{"compound": "MgPt2Ga", "space_group": "Fm-3m", "method": "PET-OMat-S (machine-learned potential)", "atomic volume [A^3/atom]": 15}
{"compound": "Bi4S2SeTe3", "space_group": "Imm2", "method": "DFT (PBEsol)", "enthalpy of formation [eV atom⁻¹]": -0.1}
{"compound": "Cs2LiRhF6", "space_group": "P-3m1", "system": "under uniaxial strain of +2% in the [11-20] direction", "method": "DFT (PBEsol)", "average strain perpendicular to the loading direction [%]": -0.480}
{"compound": "C3H3N7O3", "space_group": "P-1", "system": "+1.6% biaxial strain in the (100) plane", "method": "HSE06+D3", "largest H–ligand distance in the first coordination shell [Å]": 1.090, "relative change in the (100) interplanar spacing [%]": -0.794}
{"compound": "ZrTaSnS6", "space_group": "Cm", "method": "rVV10", "bulk modulus K [GPa]": 37}
{"compound": "elemental fluorine", "space_group": "Fmmm", "method": "r2SCAN+D3(BJ)", "atomic volume [A^3/atom]": 13}
{"compound": "C6H6IP", "space_group": "P21/m", "system": "-1.6% uniaxial strain along [010]", "method": "HSE06+D3", "largest P–ligand distance in the first coordination shell [Å]": 1.722}
{"compound": "BaPbIrGe2", "space_group": "I4mm", "method": "r2SCAN+rVV10", "enthalpy of formation [eV atom⁻¹]": -0.5}